* Hf2SeTe3 in Pm: r2SCAN+D3(BJ) formation energy -1.12 eV per atom